At the HSE06 + Boltzmann transport with a constant relaxation time level, tetragonal ScSn2 (I41/amd) (r2SCAN structure) (remark: the same calculation in r2SCAN missed its lab check on Hall coefficients for a constant mean free path; so anisotropic that a polycrystal's value can lie far from the mean) shows an ordinary weak-field Hall coefficient at 295 K (negative if electron-like) (field along a) of -3.09 ×10⁻¹⁰ m³/C, an ordinary weak-field Hall coefficient at 295 K (negative if electron-like) (field along c) of -0.851 ×10⁻¹⁰ m³/C and an ordinary weak-field Hall coefficient at 295 K (negative if electron-like) (averaged over directions) of -2.35 ×10⁻¹⁰ m³/C.
At the transition-state theory on r2SCAN+rVV10 (no better than guessing on published processes) level, the initial uptake of tricarbonyl(trimethylenemethane)ruthenium after the inhibitor trimethoxy(propyl)silane (100 Pa; a full layer wherever it stays) on bare platinum(111) versus amorphous SiO2, OH coverage 4.1 nm⁻² (precursor at 10 Pa) (remark: this method missed its lab check on sticking probabilities; first steps on ideal surfaces, not a film's selectivity; one patch of a glass that a learned potential made; the limits are for a further step that takes 1 s or no time; the reference surface relaxed to a lower form; the slab has a lower form; this approach missed its lab check on selectivity; uptake on Pt(111) is rough) shows a lower limit of log10 of the uptake rate on Pt(111) over that on SiO2 (150 °C) of 1.0, a lower limit of log10 of the uptake rate on Pt(111) over that on SiO2 (250 °C) of -1.4, a lower limit of log10 of the uptake rate on Pt(111) over that on SiO2 (350 °C) of -3.1, a upper limit of log10 of the uptake rate on Pt(111) over that on SiO2 (150 °C) of 7.0, a upper limit of log10 of the uptake rate on Pt(111) over that on SiO2 (250 °C) of 7.2 and a upper limit of log10 of the uptake rate on Pt(111) over that on SiO2 (350 °C) of 8.1.
According to transition-state theory on optB88-vdW//r2SCAN+rVV10, (cyclopentadienyl)tris(dimethylamido)hafnium adsorbed on a full inhibitor layer of acetylacetone (enol) (bound by Hacac → C5H7O2* + ½ H2; 2.7 per nm²), less one molecule per cell, on pristine W(110) (1.48 nm² cell) (remark: not checked against measurements; with estimated vibrations) has a Arrhenius activation energy of molecular desorption (250 °C) of 1.95 eV, a log10 of the rate constant of molecular desorption in s⁻¹ (150 °C) of 0.7, a log10 of the rate constant of molecular desorption in s⁻¹ (250 °C) of 5.2 and a log10 of the rate constant of molecular desorption in s⁻¹ (350 °C) of 8.2.
According to HSE06 + Boltzmann transport with a constant relaxation time, orthorhombic YIrGe (Pnma) (r2SCAN structure, axes b < a < c) (remark: the same calculation in r2SCAN missed its lab check on Hall coefficients for a constant mean free path; the mean Hall coefficient's sign depends on the scattering that is assumed) has an ordinary weak-field Hall coefficient at 295 K (negative if electron-like) (field along a) of 10.4 ×10⁻¹⁰ m³/C, an ordinary weak-field Hall coefficient at 295 K (negative if electron-like) (field along b) of 5.44 ×10⁻¹⁰ m³/C, an ordinary weak-field Hall coefficient at 295 K (negative if electron-like) (field along c) of -2.40 ×10⁻¹⁰ m³/C and an ordinary weak-field Hall coefficient at 295 K (negative if electron-like) (averaged over directions) of 4.49 ×10⁻¹⁰ m³/C.
According to PBEsol on rescaled r2SCAN geometries, a free-standing (001) slab, 0.78 nm thick, of tetragonal MoSi2 (I4/mmm) (6 atomic layers, both faces Si-terminated and cut 1.29 Å above the next Mo layer, with 9.7 O atoms/nm² adsorbed in an ordered layer on the top face, 300 K, current along [110]) (remark: not checked against measurements; partly reconstructed from the ideal cut) has a ballistic conductance per width of 2.99 G₀/nm, a ballistic conductance per cross-sectional area of 0.297 ×10¹⁵ S/m², a ratio to the bulk's ballistic conductance per area of 2.44 and a ratio to the bulk's conductivity (at the same constant relaxation time) of 1.36.
According to scalar-relativistic r2SCAN, an isolated neutral Al–Ta atom pair (lowest electronic state found, classical scattering by the repulsive part of the potential, Ta striking Al at rest, by laboratory energy) (remark: not checked against measurements) has a nuclear stopping cross section (at 771 eV) of 678 eV Å², a nuclear stopping cross section (at 2312 eV) of 1220 eV Å², a nuclear stopping cross section (at 7706 eV) of 2070 eV Å² and a nuclear stopping cross section (at 23119 eV) of 3150 eV Å².
According to r²SCAN, the sodium-carbon pair (Na_i–C_Si) in α-quartz SiO2 (charge +1, atom: Na with 6 O at 2.18 to 2.49 Å and 1 C at 2.72 Å, part of the defect) has a Bader charge of Na (ground state) of 0.88 e.
According to r2SCAN on HSE06 geometries, the vacancy-nitrogen pair (VC–NC) in zinc blende SiC (3C polytype, charge 0, spin 1/2, about Cs symmetry, nucleus: C with 4 Si at 1.87 to 1.90 Å, 1.87 Å from the atom with the most spin, mean of 2 alike) has a net spin on the atom (in its Voronoi cell) of 0.057 electrons.
According to r2SCAN+rVV10, a free-standing Hf0.5Zr0.5O2 slab (parent phase: monoclinic P21/c, orientation: (100), cation layers: 6) (Hf and Zr in alternate planes, with 1 H2O taken up on each face per 27 Å² cell) (remark: not checked against measurements) has a mean bond length of O bound to 2 cations (at the surface) of 1.98 Å, a mean Bader charge of O bound to 2 cations (at the surface) of -1.22 e, a mean bond length of O bound to 4 cations (at the surface) of 2.21 Å, a mean Bader charge of O bound to 4 cations (at the surface) of -1.37 e, a mean bond length of OH bound to 1 cation (at the surface) of 2.04 Å and a mean Bader charge of OH bound to 1 cation (at the surface) of -0.66 e.
At the rev-vdW-DF2 level, Si-terminated HfSi(210) (lattice constants b < c < a) with adsorbed CH3 (remark: this method missed its lab check) shows an adsorption energy (negative if bound) of -1.97 eV and a formation energy (against CH4(g) and H2(g)) of 0.49 eV.
According to harmonic transition-state theory on r2SCAN+rVV10//rev-vdW-DF2, the carbon-depositing step CCHCH2CCCHC* → CHCCCH2CHC* + C* on the (111) face of iridium (remark: the same calculation in rev-vdW-DF2 missed its lab check on barriers) has a log10 of the forward rate constant in s⁻¹ (200 °C) of -2.3, a log10 of the forward rate constant in s⁻¹ (300 °C) of 0.4, a log10 of the forward rate constant in s⁻¹ (400 °C) of 2.4 and a log10 of the backward rate constant in s⁻¹ (300 °C, per site at unit coverages) of 0.0.
According to ωB97M-V//r2SCAN+rVV10, SiBr4 adsorbed on Si(100)-(2×1) with one OH and one H per dimer, all OH on the same side of the row (coverage 0.85 per nm², intact) (remark: not checked against measurements) has an adsorption energy (negative if bound) of -0.53 eV.
According to ωB97M-V//ωB97X-D3(BJ), gaseous Ru(OH)2F4 (remark: the singlet is spin-contaminated, so the true gap may be twice this; spin-contaminated) has an energy of the singlet relative to the triplet of 25.3 kJ/mol.
At the DD-PBE0 on HSE06 geometries level, copper on the indium site (CuIn) in bixbyite In2O3 (charge -1, spin 1/2, on the In site with 6 O at a mean 2.19 Å, about C2 symmetry, nucleus: In with 6 O at 2.11 to 2.22 Å, 3.4 Å from the atom with the most spin, mean of 2 alike) (remark: the isotropic part lacks core polarization) shows an isotropic ¹¹⁵In hyperfine coupling a of -10.4 MHz and an axial ¹¹⁵In hyperfine coupling b (A∥ = a + 2b) of 0.32 MHz.
At the r2SCAN+rVV10 level, the reaction Sb (adatom) + Si (top layer) → Sb (top layer) + Si (adatom) (incorporation of an adatom) on clean Si(001)-2×1 with −1.5% in-plane biaxial strain (2.29 nm² cell) (remark: not checked against measurements) shows an incorporation energy (negative if favourable) of -0.34 eV.
At the RPBE//r2SCAN+rVV10 level, the etch step *Ti + *OH + HF(g) + NH3(g) → *Ti-F + H2O(g) + NH3(g) (HF turning OH into H2O, with NH3 as the proton's relay) on hydroxylated anatase TiO2(001), with 4.7 terminal OH per nm² (1.28 nm² cell) (remark: not checked against measurements) shows a reaction energy (from the separated reactants to the separated products) of -0.53 eV and a reaction energy (from the separated reactants to the separated products, at the best site found) of -0.53 eV.
According to HSE, Al at Zr's lattice site in an m-ZrO2(010) stack between TiN(001) electrodes, excess O 5.5 nm⁻² (10.8 Å from the electrode's outer plane at interface 1, in the monoclinic ZrO2, at a site bonded to 7 O, 9.2×10¹³ per cm²) (remark: one site in one model) has a charge state at the electrode's Fermi level of -1 e, a number of Bader electrons that the electrode gains from the defect of -0.39, a length of the Al atom's shortest bond, to O of 1.87 Å and a Bader charge of the Al atom of 2.59 e.
At the HSE06 on r2SCAN geometries level, a metal with a share of the trapped electrons at an O vacancy (charge 0) in amorphous gallium-zinc oxide (1:5 Ga:Zn) (remark: such values missed their lab check; a learned potential made the glass) shows a size of the quadrupole coupling C_Q of ⁷¹Ga (mean over 4 sites where that is Ga) of 15.3 MHz, a size of the quadrupole coupling C_Q of ⁷¹Ga (lowest of 4 sites where that is Ga) of 9.4 MHz, a size of the quadrupole coupling C_Q of ⁷¹Ga (highest of 4 sites where that is Ga) of 19.2 MHz and a scatter (1σ) of the size of the quadrupole coupling C_Q of ⁷¹Ga (over 4 sites where that is Ga) of 4.1 MHz.
At the r2SCAN + a Boltzmann size-effect model level, Ta2Be (I4/mcm) ((110) top surface, current in that plane and perpendicular to [001], single crystal with fully diffuse surfaces) (remark: not checked against measurements; its bulk resistivity comes from a calculation that missed its lab check) shows a square-wire resistivity at 295 K (5 nm wide) of 66.0 μΩ cm, a square-wire resistivity at 295 K (10 nm wide) of 50.6 μΩ cm and a square-wire resistivity at 295 K (20 nm wide) of 43.0 μΩ cm.
According to optB88-vdW//rev-vdW-DF2, AlH2I* → AlH2* + I* on Al/Ir-terminated IrAl(110) (remark: the same calculation in rev-vdW-DF2 missed its lab check; a bond is so stretched that an adsorbate may be little more than its pieces; the barrier may be far too high, as the path may not begin at the reactant's lowest pose; the saddle is mainly another motion than the bond's breaking) has an activation barrier from the adsorbed reactant of 0.57 eV.
At the rev-vdW-DF2 level, the dissociation of CH2CH* into CH2C* and H* on N-terminated ε-TaN(10-11) (remark: not checked against measurements) shows a reaction energy (each species adsorbed separately) of -0.39 eV.
At the scalar-relativistic PBE0 level, an isolated neutral Pd–Pb atom pair (lowest electronic state found, head-on collision, by centre-of-mass energy) (remark: not checked against measurements) shows a distance of closest approach (at 300 eV) of 1.013 Å, a distance of closest approach (at 1000 eV) of 0.759 Å and a distance of closest approach (at 3000 eV) of 0.557 Å.
At the LAK on r2SCAN geometries level, a Zn atom (bonded to 3 O; to 4 O without the defect; 1.69 Å from the defect) at an O vacancy (charge 0; the missing O was bonded to 1 In and 3 Zn; nearest metals In at 1.7 Å, Zn at 1.7 Å, Zn at 1.7 Å, Zn at 2.6 Å and Zn at 3.3 Å) in amorphous In-Zn oxide (In:Zn = 1:1) (remark: such values missed their lab check; a learned potential made the glass) shows a quadrupole coupling C_Q of ⁶⁷Zn of -21.6 MHz.
According to optB88-vdW//rev-vdW-DF2, the reaction CH3CH2CH* → CH3CH2C* + H* on Si-terminated ZrSi2(021) (axes c < a < b) (remark: the same calculation in rev-vdW-DF2 missed its lab check) has an activation barrier from the adsorbed reactant of 0.78 eV.